{"formula": "moly disilicide (MoSi2)", "sg": "P4/mmm", "xc": "r2SCAN+SOC", "N(E) within ~0.2 eV of EF [states/eV per atom]": 0.561}
{"formula": "B2 PdCu", "sg": "Pm-3m", "xc": "PBEsol", "remark": "doubtful: the average over energy may be far from the value at the Fermi level itself, and can even change the other way", "N(E) within ~0.2 eV of EF [states/eV per atom]": 1.032}